Calculated properties

am-HfO2 with 6.7 F per nm² of surface, ligand transfer F* + Al(C2H5)3 → C2H5* + AlF(C2H5)2, which hands C2H5 to a top Hf atom (originally bonded to 5 F and 1 O), A = 1.19 nm² per surface cell / ωB97M-V//r2SCAN+rVV10 (remark: not checked against measurements; one patch of a glass that a learned potential made; the surface is metastable, as it has a lower form) / relative energy of the most stable bound configuration found, referenced to the separated reactants -1.97 eV / reaction energy from the most stable bound state found to the separated products 2.10 eV
(100) facet of LiF, ligand transfer F* + BBr3 → Br* + BFBr2, which hands Br to a top Li atom (originally bonded to 5 F), A = 1.18 nm² per surface cell / r2SCAN+rVV10 (remark: not checked against measurements) / relative energy of the most stable bound configuration found, referenced to the separated reactants -1.26 eV / reaction energy from the most stable bound state found to the separated products 0.90 eV
(010) surface of fluorinated β-Ga2O3, 11.6 F atoms/nm², ligand transfer F* + CH3COCl → Cl* + CH3COF, which hands Cl to a top Ga atom (originally bonded to 3 F and 2 O), A = 1.37 nm² per surface cell / rev-vdW-DF2//r2SCAN+rVV10 (remark: not checked against measurements; the surface is metastable, as it has a lower form) / relative energy of the most stable bound configuration found, referenced to the separated reactants -1.30 eV
(100) facet of HfF4, ligand transfer F* + SiHCl(CH3)2 → Cl* + SiHF(CH3)2, which hands Cl to a top Hf atom (originally bonded to 6 F), A = 1.52 nm² per surface cell / HSE06-D3(BJ)//r2SCAN+rVV10 (remark: not checked against measurements) / relative energy of the most stable bound configuration found, referenced to the separated reactants -1.30 eV / reaction energy from the most stable bound state found to the separated products 1.15 eV
sixfold-coordinated site on ScF3(100), ligand transfer F* + SiCl2(CH3)2 → Cl* + SiFCl(CH3)2, which hands Cl to a top Sc atom (originally bonded to 6 F), A = 1.62 nm² per surface cell / RPBE//r2SCAN+rVV10 (remark: not checked against measurements) / relative energy of the most stable bound configuration found, referenced to the separated reactants -0.58 eV
β-ZrF4(-111), ligand transfer F* + Al(C2H5)3 → C2H5* + AlF(C2H5)2, which hands C2H5 to a top Zr atom (originally bonded to 6 F), 1.80 nm² cell / HSE06-D3(BJ)//r2SCAN+rVV10 (remark: not checked against measurements) / relative energy of the most stable bound configuration found, referenced to the separated reactants -1.59 eV / reaction energy from the most stable bound state found to the separated products 1.73 eV
CdF2(111), ligand transfer F* + SiHCl(CH3)2 → Cl* + SiHF(CH3)2, which hands Cl to a top Cd atom (originally bonded to 7 F), 1.50 nm² cell / ωB97M-V//r2SCAN+rVV10 (remark: not checked against measurements) / relative energy of the most stable bound configuration found, referenced to the separated reactants -1.69 eV / reaction energy from the most stable bound state found to the separated products 0.54 eV
amorphous HfOF2, ligand transfer F* + Sn(acac)2 → acac* + SnF(acac), which hands acac to a top Hf atom (originally bonded to 6 F), 1.39 nm² cell / rev-vdW-DF2//r2SCAN+rVV10 (remark: not checked against measurements; one site of one small amorphous model) / relative energy of the most stable bound configuration found, referenced to the separated reactants -2.57 eV / reaction energy from the most stable bound state found to the separated products 1.83 eV
m-ZrO2(-111) fluorinated to 18.0 F per nm², ligand transfer F* + AlCl2(CH3) → Cl* + AlFCl(CH3), which hands Cl to a top Zr atom (originally bonded to 5 F and 3 O), A = 1.33 nm² per surface cell / r2SCAN+rVV10 (remark: not checked against measurements; the starting site has a lower form; the surface is metastable, as it has a lower form) / relative energy of the most stable bound configuration found, referenced to the separated reactants -1.77 eV / reaction energy from the most stable bound state found to the separated products 1.93 eV
GaN(0001) with three F for every four top Ga atoms, ligand transfer F* + SiHCl(CH3)2 → Cl* + SiHF(CH3)2, which hands Cl to a top Ga atom (originally bonded to 3 N and 3 F), A = 1.40 nm² per surface cell / RPBE//r2SCAN+rVV10 (remark: not checked against measurements; the polar slab has an unscreened field) / relative energy of the most stable bound configuration found, referenced to the separated reactants -0.96 eV
glassy AlOF, ligand transfer F* + Ga(CH3)3 → CH3* + GaF(CH3)2, which hands CH3 to a top Al atom (originally bonded to 4 F and 2 O), A = 1.39 nm² per surface cell / rev-vdW-DF2//r2SCAN+rVV10 (remark: not checked against measurements; one site of one small amorphous model; the starting site has a lower form) / relative energy of the most stable bound configuration found, referenced to the separated reactants -1.52 eV
(0001) facet of LaF3, ligand transfer F* + AlCl(CH3)2 → Cl* + AlF(CH3)2, which hands Cl to a top La atom (originally bonded to 9 F; already with 2 Cl in place of as many F), A = 1.33 nm² per surface cell / HSE06-D3(BJ)//r2SCAN+rVV10 (remark: not checked against measurements) / relative energy of the most stable bound configuration found, referenced to the separated reactants -2.55 eV / reaction energy from the most stable bound state found to the separated products 2.14 eV
fluorinated α-Al2O3(0001), with 10.2 F per nm², ligand transfer F* + SiCl(CH3)3 → Cl* + SiF(CH3)3, which hands Cl to a top Al atom (originally bonded to 2 O and 2 F), 1.37 nm² cell / r2SCAN+rVV10 (remark: not checked against measurements; the starting site has a lower form) / relative energy of the most stable bound configuration found, referenced to the separated reactants -1.39 eV / reaction energy from the most stable bound state found to the separated products 1.20 eV
am-SiO2 with 4.1 F per nm² of surface, ligand transfer F* + Al(C2H5)3 → C2H5* + AlF(C2H5)2, which hands C2H5 to a top Si atom (originally bonded to 3 O and 1 F), A = 1.45 nm² per surface cell / RPBE//r2SCAN+rVV10 (remark: not checked against measurements; one patch of a glass that a learned potential made; the surface is metastable, as it has a lower form) / relative energy of the most stable bound configuration found, referenced to the separated reactants -0.40 eV / reaction energy from the most stable bound state found to the separated products -0.35 eV
(01-12) facet of InF3, ligand transfer F* + SiCl4 → Cl* + SiFCl3, which hands Cl to a top In atom (originally bonded to 6 F), A = 1.17 nm² per surface cell / ωB97M-V//r2SCAN+rVV10 (remark: not checked against measurements) / relative energy of the most stable bound configuration found, referenced to the separated reactants -1.28 eV / reaction energy from the most stable bound state found to the separated products 0.43 eV